DFT results

Hf2N2S in P63/mmc, under biaxial strain of -1.5% in the (0001) plane by DFT (PBEsol) → unit-cell parameter a 3.504 Å, cell parameter along the c axis 12.77 Å, calculated density 10.20 g cm⁻³, mean nearest-neighbour distance 2.211 Å, shortest S–neighbor distance in the first coordination shell 2.758 Å, longest S–neighbour distance in the first coordination sphere 3.086 Å
CdZnSeTe in P3m1 by HSE06@PBE → calculated E_gap 1.54 eV